Computed values

r²SCAN gives tetragonal K$_2$PaSbO$_6$ (P4/mmm, tetragonal) a potassium electric field gradient (V$_{zz}$) of -1.43 ×10²¹ V/m², an EFG asymmetry parameter η at the K site of 0.77, a magnitude of C$_Q$(K) of 2.08 MHz, a maximum potassium nuclear quadrupole resonance (NQR) frequency of 1.14 MHz, a protactinium electric field gradient (V$_{zz}$) of -15.0 ×10²¹ V/m² and an EFG asymmetry parameter η at the Pa site of 0.00.
r2SCAN+rVV10 predicts that monoclinic C$_{13}$H$_{14}$Cl$_2$CoN$_2$ (P2$_1$/m, monoclinic) has a nitrogen electric field gradient (V$_{zz}$) of -5.80 ×10²¹ V/m², an EFG asymmetry parameter η at the N site of 0.06, a magnitude of C$_Q$(N) of 2.87 MHz, a maximum nitrogen nuclear quadrupole resonance (NQR) frequency of 2.19 MHz, a cobalt electric field gradient (V$_{zz}$) of -6.29 ×10²¹ V/m² and an EFG asymmetry parameter η at the Co site of 0.69.
r²SCAN predicts that tetragonal Ti$_{12}$RhGa$_3$ (P4/mmm, tetragonal) has a rhodium electric field gradient (V$_{zz}$) of -5.72 ×10²¹ V/m² and an EFG asymmetry parameter η at the Rh site of 0.00.
r²SCAN gives rhombohedral BaSr$_2$TeO$_6$ (R$\bar{3}$, rhombohedral) a barium electric field gradient (V$_{zz}$) of 11.5 ×10²¹ V/m², an EFG asymmetry parameter η at the Ba site of 0.00, a magnitude of C$_Q$(Ba) of 65.8 MHz, a maximum barium nuclear quadrupole resonance (NQR) frequency of 32.9 MHz, a strontium electric field gradient (V$_{zz}$) of 6.29 ×10²¹ V/m² and an EFG asymmetry parameter η at the Sr site of 0.00.
r2SCAN+U+rVV10 gives monoclinic PbFeBr$_5$ (C2/c, monoclinic) a lead electric field gradient (V$_{zz}$) of -28.4 ×10²¹ V/m², an EFG asymmetry parameter η at the Pb site of 0.41, an iron electric field gradient (V$_{zz}$) of 1.05 ×10²¹ V/m² and an EFG asymmetry parameter η at the Fe site of 0.88.
r²SCAN predicts that tetragonal CaNiGe$_3$ (I4mm, tetragonal) has a calcium electric field gradient (V$_{zz}$) of 0.71 ×10²¹ V/m², an EFG asymmetry parameter η at the Ca site of 0.00, a magnitude of C$_Q$(Ca) of 0.701 MHz, a maximum calcium nuclear quadrupole resonance (NQR) frequency of 0.150 MHz, a nickel electric field gradient (V$_{zz}$) of -2.14 ×10²¹ V/m² and an EFG asymmetry parameter η at the Ni site of 0.00.
r2SCAN+rVV10 gives Cs4Rb2BiSb (P-6m2) a bismuth electric field gradient (V$_{zz}$) of 3.73 ×10²¹ V/m², an EFG asymmetry parameter η at the Bi site of 0.00, a magnitude of C$_Q$(Bi) of 38.1 MHz, a maximum bismuth nuclear quadrupole resonance (NQR) frequency of 6.35 MHz, an antimony electric field gradient (V$_{zz}$) of 0.52 ×10²¹ V/m² and an EFG asymmetry parameter η at the Sb site of 0.00.
r2SCAN+U gives trigonal AgNiFeF$_6$ (P$\bar{3}$1c, trigonal) an iron electric field gradient (V$_{zz}$) of 1.92 ×10²¹ V/m², an EFG asymmetry parameter η at the Fe site of 0.00, a fluorine electric field gradient (V$_{zz}$) of -7.00 ×10²¹ V/m² and an EFG asymmetry parameter η at the F site of 0.42.
r²SCAN predicts that RbAgSeO4 (P63) has a rubidium electric field gradient (V$_{zz}$) of -4.59 ×10²¹ V/m², an EFG asymmetry parameter η at the Rb site of 0.00, a magnitude of C$_Q$(Rb) of 14.8 MHz, a maximum rubidium nuclear quadrupole resonance (NQR) frequency of 7.41 MHz, a silver electric field gradient (V$_{zz}$) of 9.32 ×10²¹ V/m² and an EFG asymmetry parameter η at the Ag site of 0.00.
r2SCAN+rVV10 predicts that tetragonal K$_5$CuPoO$_2$ (P4/mmm, tetragonal) has an oxygen electric field gradient (V$_{zz}$) of 5.47 ×10²¹ V/m², an EFG asymmetry parameter η at the O site of 0.00, a magnitude of C$_Q$(O) of 3.39 MHz and a maximum oxygen nuclear quadrupole resonance (NQR) frequency of 1.02 MHz.
r2SCAN+rVV10 predicts that monoclinic C$_{10}$H$_{14}$AgNO$_6$S (P2$_1$, monoclinic) has a sulfur electric field gradient (V$_{zz}$) of 1.74 ×10²¹ V/m², an EFG asymmetry parameter η at the S site of 0.64, a magnitude of C$_Q$(S) of 2.91 MHz and a maximum sulfur nuclear quadrupole resonance (NQR) frequency of 1.55 MHz.
r²SCAN predicts that hexagonal Y$_3$RhAg$_2$In$_3$ (P$\bar{6}$2m, hexagonal) has an indium electric field gradient (V$_{zz}$) of -2.91 ×10²¹ V/m², an EFG asymmetry parameter η at the In site of 0.48, a magnitude of C$_Q$(In) of 54.3 MHz and a maximum indium nuclear quadrupole resonance (NQR) frequency of 8.89 MHz.
r2SCAN+rVV10 predicts that rhombohedral UOBr (R$\bar{3}$m, rhombohedral) has an oxygen electric field gradient (V$_{zz}$) of 0.20 ×10²¹ V/m², an EFG asymmetry parameter η at the O site of 0.00, a magnitude of C$_Q$(O) of 0.126 MHz, a maximum oxygen nuclear quadrupole resonance (NQR) frequency of 0.038 MHz, a bromine electric field gradient (V$_{zz}$) of 2.48 ×10²¹ V/m² and an EFG asymmetry parameter η at the Br site of 0.00.
r2SCAN+rVV10 predicts that TiTaSe4 (P2/m) has a titanium electric field gradient (V$_{zz}$) of -3.12 ×10²¹ V/m², an EFG asymmetry parameter η at the Ti site of 0.20, a magnitude of C$_Q$(Ti) of 18.6 MHz, a maximum titanium nuclear quadrupole resonance (NQR) frequency of 3.98 MHz, a tantalum electric field gradient (V$_{zz}$) of -15.3 ×10²¹ V/m² and an EFG asymmetry parameter η at the Ta site of 0.24.
r²SCAN predicts that tetragonal SrTiAsF (P4/nmm, tetragonal) has a strontium electric field gradient (V$_{zz}$) of -0.54 ×10²¹ V/m², an EFG asymmetry parameter η at the Sr site of 0.00, a magnitude of C$_Q$(Sr) of 4.00 MHz, a maximum strontium nuclear quadrupole resonance (NQR) frequency of 0.667 MHz, a titanium electric field gradient (V$_{zz}$) of 0.34 ×10²¹ V/m² and an EFG asymmetry parameter η at the Ti site of 0.00.
r2SCAN+U gives orthorhombic TlSr$_2$FeO$_5$ (Cmc2$_1$, orthorhombic) a thallium electric field gradient (V$_{zz}$) of 25.0 ×10²¹ V/m², an EFG asymmetry parameter η at the Tl site of 0.57, an iron electric field gradient (V$_{zz}$) of 4.33 ×10²¹ V/m² and an EFG asymmetry parameter η at the Fe site of 0.21.
r²SCAN predicts that MgCd2UO6 (P21/c) has a uranium electric field gradient (V$_{zz}$) of 21.6 ×10²¹ V/m² and an EFG asymmetry parameter η at the U site of 0.86.
r2SCAN+U gives SrCdCo2F8 (Cmmm) a cobalt electric field gradient (V$_{zz}$) of -8.78 ×10²¹ V/m², an EFG asymmetry parameter η at the Co site of 0.56, a magnitude of C$_Q$(Co) of 89.2 MHz and a maximum cobalt nuclear quadrupole resonance (NQR) frequency of 18.5 MHz.
r²SCAN gives tetragonal MgGa$_3$ (I4/mmm, tetragonal) a magnesium electric field gradient (V$_{zz}$) of -0.09 ×10²¹ V/m², an EFG asymmetry parameter η at the Mg site of 0.00, a magnitude of C$_Q$(Mg) of 0.441 MHz and a maximum magnesium nuclear quadrupole resonance (NQR) frequency of 0.132 MHz.
r²SCAN predicts that tetragonal Ta$_2$VRu (P4/mmm, tetragonal) has a tantalum electric field gradient (V$_{zz}$) of -0.51 ×10²¹ V/m², an EFG asymmetry parameter η at the Ta site of 0.00, a magnitude of C$_Q$(Ta) of 39.0 MHz, a maximum tantalum nuclear quadrupole resonance (NQR) frequency of 8.36 MHz, a vanadium electric field gradient (V$_{zz}$) of 3.96 ×10²¹ V/m² and an EFG asymmetry parameter η at the V site of 0.00.
r²SCAN predicts that orthorhombic ZrCu$_5$Al$_7$ (Imm2, orthorhombic) has a zirconium electric field gradient (V$_{zz}$) of -1.85 ×10²¹ V/m², an EFG asymmetry parameter η at the Zr site of 0.13, a magnitude of C$_Q$(Zr) of 7.88 MHz and a maximum zirconium nuclear quadrupole resonance (NQR) frequency of 2.35 MHz.
r2SCAN+rVV10 gives rhombohedral Rb$_3$Y$_3$ThTe$_8$ (R$\bar{3}$m, rhombohedral) a rubidium electric field gradient (V$_{zz}$) of -3.11 ×10²¹ V/m², an EFG asymmetry parameter η at the Rb site of 0.50, a magnitude of C$_Q$(Rb) of 10.0 MHz, a maximum rubidium nuclear quadrupole resonance (NQR) frequency of 5.23 MHz, an yttrium electric field gradient (V$_{zz}$) of 0.159 ×10²¹ V/m² and an EFG asymmetry parameter η at the Y site of 0.57.
r2SCAN+rVV10 predicts that monoclinic Rb$_2$Ag$_2$ThSe$_4$ (C2/m, monoclinic) has a thorium electric field gradient (V$_{zz}$) of 15.2 ×10²¹ V/m², an EFG asymmetry parameter η at the Th site of 0.40, a magnitude of C$_Q$(Th) of 1143 MHz and a maximum thorium nuclear quadrupole resonance (NQR) frequency of 333 MHz.
r²SCAN predicts that hexagonal Hf$_6$FeGe$_2$ (P$\bar{6}$2m, hexagonal) has an iron electric field gradient (V$_{zz}$) of 2.65 ×10²¹ V/m², an EFG asymmetry parameter η at the Fe site of 0.00, a germanium electric field gradient (V$_{zz}$) of 2.87 ×10²¹ V/m², an EFG asymmetry parameter η at the Ge site of 0.00, a magnitude of C$_Q$(Ge) of 13.6 MHz and a maximum germanium nuclear quadrupole resonance (NQR) frequency of 2.27 MHz.